Computed values

optB86b-vdW on r2SCAN geometries predicts that copper replacing silicon in cobalt disilicide in Fm-3m (remark: not checked against measurements) has a solution energy (against bulk Cu and bulk Si) of 1.51 eV.